Simulation summary

Compound  System  Functional  Remark  ⁷¹Ga C_Q [MHz]
amorphous InGaZnO4  Ga atom (bonded to 4 O; 2.78 Å from the defect) at interstitial H (charge -1; as H on metal; nearest metals In at 1.9 Å, In at 1.9 Å, Ga at 2.8 Å, Ga at 2.8 Å and Zn at 3.2 Å)  LAK on r2SCAN geometries  such values missed their lab check; a learned potential made the glass; usually not the lowest form at this charge; includes a lasting rearrangement of the glass  -11.0